DFT results

compound, system, functional, remark, result
the aqueous cleavage of the Si-H bond of Si(SiH3)2F-H (a cluster model of silicon) by water, "3 further explicit waters, in pure water, associative path", DLPNO-CCSD(T)/CBS//B3LYP-D4 plus ωB97M-V/SMD solvation, "this method missed its lab check; in ωB97M-V/SMD it lies below a neighboring minimum, so is no barrier from that side", free energy of TS1 with respect to the isolated reactants at 25 °C (Si–O formation with 2 H transfers) 84.0 kJ/mol
the aqueous cleavage of the Si-Si bond of Si(OSiH3)(SiH3)2-SiH3 (a cluster model of silicon under its native oxide) by OH⁻, "3 further explicit waters, etchant at 1 mol/L, associative path", ωB97M-V/C-PCM//B3LYP-D4, "this method missed its lab check; in ωB97M-V/SMD it lies below a neighboring minimum, so is no barrier from that side", "Gibbs free energy of the first transition state (Si-O bond formation and H transfer) relative to the separated reactants at 25 °C 30.7 kJ/mol; G(TS3, H transfer) − G(isolated reactants) at 25 °C 1.0 kJ/mol"
the aqueous cleavage of the Nb-N bond of NbO(OH)2-NHNbO(OH)2 (a cluster model of the oxidised surface of a nitride of Nb) by HF, "3 further explicit waters, etchant at 1 mol/L, a path on which the metal first binds the new group", PBE0-D3(BJ)/SMD//B3LYP-D4, "this method missed its lab check; in ωB97M-V/SMD it lies below a neighboring minimum, so is no barrier from that side; the vibrations don't confirm a saddle; includes the metal's uptake of water; the metal may hold too few waters; forms with a further bridge, which can be much lower, were left out", Gibbs free energy of the first transition state (Nb-F bond formation and H transfer) relative to the separated reactants at 25 °C -31.4 kJ/mol
Si–Br bond cleavage by F⁻ in Si(SiH3)3–Br (a cluster model of halogen-etched silicon) in aqueous solution, "3 additional explicit water molecules, 1 M etchant, associative mechanism", PBE0-D3(BJ)/SMD//B3LYP-D4, "this method missed its lab check; no saddle was found, so a constrained structure stands in for it; in ωB97M-V/SMD it lies below a neighboring minimum, so is no barrier from that side", activation free energy from the separated reactants to the first transition state (Si–F bond formation) at 25 °C 39.7 kJ/mol
acidic hydrolysis of SiH(SiH3)2–F (a cluster model for Si after halogen-based etching) at its Si–F bond by H3O⁺ in water, "3 additional explicit water molecules, 1 M etchant, associative mechanism", ωB97M-V/SMD//B3LYP-D4, "this method missed its lab check; no saddle was found, so a constrained structure stands in for it; probably too high, as the hydronium must stay beside the bond", activation free energy from the separated reactants to the first transition state (Si–O bond formation) at 25 °C 71.8 kJ/mol
the aqueous oxidation of the Si-Si bond of Si(OH)3-SiH3 (a cluster model of silicon) by H2O2, "4 further explicit waters, etchant at 1 mol/L, multistep oxidation", r2SCAN-D4/SMD//B3LYP-D4, "this method missed its lab check; in ωB97M-V/SMD it lies below a neighboring minimum, so is no barrier from that side", Gibbs free energy of the first transition state (Si-O bond formation and H transfer) relative to the separated reactants at 25 °C 53.8 kJ/mol
the aqueous cleavage of the Si-Br bond of Si(SiH3)3-Br (a cluster model of silicon after a halogen's etch) by water, "3 further explicit waters, in pure water, associative path", LC-ωPBE-D3(BJ)/SMD//B3LYP-D4, "this method missed its lab check; no saddle was found, so a constrained structure stands in for it", activation free energy from the separated reactants to the first transition state (Si–O bond formation) at 25 °C 24.1 kJ/mol
aqueous cleavage of the Si-O bond of Si(OSi(OH)3)2(OH)-OSi(OH)3 (a cluster model of SiO2) by OH⁻, "3 additional explicit water molecules, 1 M etchant, associative mechanism", PBE0-D3(BJ)/SMD//B3LYP-D4, "this method missed its lab check; in ωB97M-V/SMD it lies below a neighboring minimum, so is no barrier from that side", activation free energy from the separated reactants to the first transition state (Si–O bond formation) at 25 °C 19.7 kJ/mol; Gibbs free energy of the second transition state (H transfer) relative to the separated reactants at 25 °C 8.1 kJ/mol
aqueous HO2⁻ etch step that breaks the Si-O bond of the SiO2 model cluster SiF3-OSiH3 but not the etchant's O-O bond, "3 additional explicit water molecules, 1 M etchant, associative mechanism", PBE0-D3(BJ)/SMD//B3LYP-D4, "this method missed its lab check; no saddle was found, so a constrained structure stands in for it; in ωB97M-V/SMD it lies below a neighboring minimum, so is no barrier from that side", activation free energy from the separated reactants to the first transition state (Si–O bond formation) at 25 °C 21.2 kJ/mol
oxidation of the Si-Si bond in the SiGe cluster model Si(GeH3)(SiH3)(OH)-SiH3 by aqueous H2O2, "3 more waters included explicitly, 1 mol dm⁻³ etchant, oxidation proceeds stepwise", ωB97M-V/C-PCM//B3LYP-D4, "this method missed its lab check; in ωB97M-V/SMD it lies below a neighboring minimum, so is no barrier from that side", Gibbs free energy of the first transition state (Si-O bond formation and H transfer) relative to the separated reactants at 25 °C 72.0 kJ/mol
"Ge(SiH3)(OH)2-SiH3 + H2O2 reaction in water (Ge–Si bond oxidation, cluster model of SiGe)", "4 more waters included explicitly, 1 mol dm⁻³ etchant, oxidation proceeds stepwise", ωB97M-V/SMD//B3LYP-D4, "this method missed its lab check; in ωB97M-V/SMD it lies below a neighboring minimum, so is no barrier from that side", free energy of TS1 with respect to the isolated reactants at 25 °C (Si–O formation with 2 H transfers) 73.3 kJ/mol
"aqueous Ga-O scission with H2O2 as the etching species (no O-O cleavage, Ga(OH)2(H2O)-OGa(OH)2(H2O) cluster for Ga2O3)", "with 3 extra explicit water molecules and 1 M etchant, route where the new group first attaches to the metal", PBE0-D3(BJ)/SMD//B3LYP-D4, "this method missed its lab check; in ωB97M-V/SMD it lies below a neighboring minimum, so is no barrier from that side; includes the metal's uptake of water; the metal may hold too few waters; forms with a further bridge, which can be much lower, were left out", activation free energy from the separated reactants to the first transition state (Ga–O bond formation) at 25 °C 15.4 kJ/mol; ΔG(separated reactants → TS2) at 25 °C with 2 H transfers in TS2 5.3 kJ/mol
aqueous-phase hydrolysis of the Si-O linkage by water in the Si(OH)3-OSi(OH)3 cluster representing SiO2, "neat H₂O, associative path, 4 added explicit H₂O", PBE0-D3(BJ)/SMD//B3LYP-D4, "this method missed its lab check; in ωB97M-V/SMD it lies below a neighboring minimum, so is no barrier from that side", "free energy of TS1 with respect to the isolated reactants at 25 °C (Si–O formation with 2 H transfers) 67.1 kJ/mol; relative Gibbs energy of TS2 (Si-O cleavage and H transfer, 25 °C, separated reactants = 0) 69.8 kJ/mol"
"Si–O bond scission in Si(OH)2F-OSiH3, a molecular model of SiO2, via acidic hydrolysis with H3O⁺ in water", "1 further explicit water, etchant at 1 mol/L, associative path", r2SCAN-D4/SMD//B3LYP-D4, "this method missed its lab check; in ωB97M-V/SMD it lies below a neighboring minimum, so is no barrier from that side; with so few waters the separated reactants lie too high, so the etchant seems too reactive", Gibbs free energy of the first transition state (Si-O bond formation and H transfer) relative to the separated reactants at 25 °C 73.5 kJ/mol
aqueous cleavage of the Si-Cl bond of Si(SiH3)3-Cl (a cluster model of silicon after a halogen's etch) by HO2⁻ (keeping its O-O bond), "3 additional explicit water molecules, 1 M etchant, associative mechanism", LC-ωPBE-D3(BJ)/SMD//B3LYP-D4, "this method missed its lab check; no saddle was found, so a constrained structure stands in for it; in ωB97M-V/SMD it lies below a neighboring minimum, so is no barrier from that side", activation free energy from the separated reactants to the first transition state (Si–O bond formation) at 25 °C 25.9 kJ/mol
aqueous cleavage of the Si-H bond of SiH(SiH3)2-H (a cluster model of silicon) by HF with acetic acid, "with 3 extra water molecules treated explicitly, 1 mol L⁻¹ preassembled etchant, via an associative pathway", r2SCAN-D4/SMD//B3LYP-D4, "this method missed its lab check; in ωB97M-V/SMD it lies below a neighboring minimum, so is no barrier from that side", free energy of TS1 with respect to the isolated reactants at 25 °C (Si–F formation with 3 H transfers) 74.7 kJ/mol; G_TS2 − ΣG(isolated reactants) at 25 °C (cleavage of the Si–H bond accompanied by 2 H transfers) 67.8 kJ/mol
the aqueous oxidation of the Ge-Si bond of Ge(OSiH3)3-SiH3 (a cluster model of SiGe under its native oxide) by peracetic acid, "3 further explicit waters, etchant at 1 mol/L, multistep oxidation", PBE0-D3(BJ)/SMD//B3LYP-D4, "this method missed its lab check; no saddle was found, so a constrained structure stands in for it", activation free energy from the separated reactants to the first transition state (Si–O bond formation) at 25 °C 36.4 kJ/mol
wet-etch step in which aqueous OH⁻ breaks the In-Sb bond of the InSb cluster model In(OH)2(H2O)-SbH2, "3 more waters included explicitly, 1 mol dm⁻³ etchant, proceeds by hydrolysis", r2SCAN-D4/SMD//B3LYP-D4, "this method missed its lab check; no saddle was found, so a constrained structure stands in for it; includes the metal's uptake of water; the metal may hold too few waters", "free energy ΔG at 25 °C of the first activated complex, in which In-O forms as In-Sb breaks, taking the separated reactants as zero 63.8 kJ/mol"
cleavage of the B–O bond in the borosilicate glass model cluster BF2-OSi(OH)3 by aqueous H3PO4, "3 additional explicit water molecules, 1 M etchant, associative mechanism", ωB97M-V/C-PCM//B3LYP-D4, "this method missed its lab check; no saddle was found, so a constrained structure stands in for it", "Gibbs free energy of the first transition state (B-O bond formation and H transfer) relative to the separated reactants at 25 °C 7.9 kJ/mol; ΔG(TS3, B–O cleavage) vs. separated reactants at 25 °C 49.4 kJ/mol"
"aqueous reaction SiH(SiH3)2-OH + HF (Si–O cleavage, silicon cluster model)", "3 additional explicit water molecules, 1 M etchant, associative mechanism", LC-ωPBE-D3(BJ)/SMD//B3LYP-D4, "this method missed its lab check; in ωB97M-V/SMD it lies below a neighboring minimum, so is no barrier from that side", free energy of TS1 with respect to the isolated reactants at 25 °C (Si–F formation with 2 H transfers) 55.5 kJ/mol; Gibbs free energy of TS2 (Si–O bond cleavage with 2 H transfers) relative to the separated reactants at 25 °C 59.1 kJ/mol
Ge-Ge bond breaking by NH3 in aqueous germanium etching (cluster model GeH2(GeH3)-GeH3), "1 M etchant, +3 explicit H2O, direct reaction, no adduct formed", ωB97M-V/SMD//B3LYP-D4, "this method missed its lab check; no saddle was found, so a constrained structure stands in for it; in ωB97M-V/SMD it lies below a neighboring minimum, so is no barrier from that side", "ΔG(TS1) vs. separated reactants (Ge-N forms, Ge-Ge breaks, 25 °C) 134.2 kJ/mol"
aqueous-phase hydrolysis of the Si-Ge linkage by water in the Si(GeH3)3-GeH3 cluster representing SiGe, "+3 explicit H2O, pure H2O, direct, no adduct", ωB97M-V/SMD//B3LYP-D4, "this method missed its lab check; no saddle was found, so a constrained structure stands in for it", "free energy of TS1 with respect to the isolated reactants at 25 °C (Si–O bond forming, Si–Ge bond breaking, hydrogen transfer) 136.5 kJ/mol"
oxidation of the Si–H bond in the SiGe cluster model Si(GeH3)2(OH)–H by H2O2 in aqueous solution, "3 more waters included explicitly, 1 mol dm⁻³ etchant, oxidation proceeds stepwise", ωB97M-V/SMD//B3LYP-D4, "this method missed its lab check; in ωB97M-V/SMD it lies below a neighboring minimum, so is no barrier from that side", Gibbs free energy of the first transition state (Si-O bond formation and H transfer) relative to the separated reactants at 25 °C 83.2 kJ/mol
cleavage of the Ge–H bond in the germanium cluster model GeH(GeH3)F–H by HF in aqueous solution, "3 additional explicit water molecules, 1 M etchant, associative mechanism", ωB97M-V/SMD//B3LYP-D4, "this method missed its lab check; in ωB97M-V/SMD it lies below a neighboring minimum, so is no barrier from that side", free energy of TS1 with respect to the isolated reactants at 25 °C (Ge–F formation with 2 H transfers) 43.2 kJ/mol
aqueous cleavage of the Si-O bond of Si(OH)2-O in the ring Si(OH)2O(SiH2O)3 (a cluster model of SiO2) by water (helped by H3PO4), "3 additional explicit water molecules, 1 M etchant, associative mechanism", ωB97M-V/SMD//B3LYP-D4, "this method missed its lab check; in ωB97M-V/SMD it lies below a neighboring minimum, so is no barrier from that side", Gibbs free energy of the first transition state (Si-O bond formation and H transfer) relative to the separated reactants at 25 °C 80.2 kJ/mol; Gibbs free energy of the second transition state (H transfer) relative to the separated reactants at 25 °C 87.8 kJ/mol
the aqueous oxidation of the Si-C bond of SiF3-CH3 (a cluster model of a low-k organosilicate) by H2O2, "3 further explicit waters, etchant at 1 mol/L, multistep oxidation", PBE0-D3(BJ)/SMD//B3LYP-D4, "this method missed its lab check; in ωB97M-V/SMD it lies below a neighboring minimum, so is no barrier from that side", Gibbs free energy of the first transition state (Si-O bond formation and H transfer) relative to the separated reactants at 25 °C 48.9 kJ/mol
the aqueous cleavage of the B-O bond of B(OH)F-OSi(OH)3 (a cluster model of borosilicate glass) by H3PO4, "3 further explicit waters, etchant at 1 mol/L, associative path", PBE0-D3(BJ)/SMD//B3LYP-D4, "this method missed its lab check; in ωB97M-V/SMD it lies below a neighboring minimum, so is no barrier from that side", free energy of TS1 with respect to the isolated reactants at 25 °C (B–O formation with 2 H transfers) 24.6 kJ/mol
"Si-N bond breaking by H2O (aqueous, Si3N4 cluster model Si(OH)3-N(SiH3)2)", "neat H₂O, associative path, 3 added explicit H₂O", ωB97M-V/SMD//B3LYP-D4, "this method missed its lab check; in ωB97M-V/SMD it lies below a neighboring minimum, so is no barrier from that side", free energy of TS1 with respect to the isolated reactants at 25 °C (Si–O formation with 2 H transfers) 95.0 kJ/mol
aqueous cleavage of the Si-Si bond of Si(OSiH3)(SiH3)(OH)-SiH3 (a cluster model of silicon with oxygen) by HF, "3 additional explicit water molecules, 1 M etchant, associative mechanism", ωB97M-V/SMD//B3LYP-D4, "this method missed its lab check; in ωB97M-V/SMD it lies below a neighboring minimum, so is no barrier from that side", free energy of TS1 with respect to the isolated reactants at 25 °C (Si–F formation with 2 H transfers) 46.8 kJ/mol
the aqueous oxidation of the Si-Ge bond of Si(OH)3-GeH3 (a cluster model of SiGe) by H2O2, "3 further explicit waters, etchant at 1 mol/L, multistep oxidation", r2SCAN-D4/SMD//B3LYP-D4, "this method missed its lab check; in ωB97M-V/SMD it lies below a neighboring minimum, so is no barrier from that side", Gibbs free energy of the first transition state (Si-O bond formation and H transfer) relative to the separated reactants at 25 °C 56.0 kJ/mol
Si–H bond oxidation in Si(OH)3-H by aqueous peracetic acid (PAA), "3 more waters included explicitly, 1 mol dm⁻³ etchant, oxidation proceeds stepwise", r2SCAN-D4/SMD//B3LYP-D4, "this method missed its lab check; in ωB97M-V/SMD it lies below a neighboring minimum, so is no barrier from that side", Gibbs free energy of the first transition state (Si-O bond formation and H transfer) relative to the separated reactants at 25 °C 54.3 kJ/mol
"SiF3–CH3 + F⁻(aq) (Si–C cleavage, low-k OSG cluster model)", "2 additional explicit water molecules, 1 M etchant, associative mechanism", PBE0-D3(BJ)/SMD//B3LYP-D4, "this method missed its lab check; no saddle was found, so a constrained structure stands in for it; in ωB97M-V/SMD it lies below a neighboring minimum, so is no barrier from that side", activation free energy from the separated reactants to the first transition state (Si–F bond formation) at 25 °C 32.7 kJ/mol